According to DFT (PBEsol), Mo diffusion along the Σ5 (210)[001] symmetric tilt grain boundary in fcc Rh (remark: the same calculation in r2SCAN missed its lab check) has a segregation energy referenced to the solute's lowest-energy site in bulk Rh (negative values favor segregation) of -0.07 eV.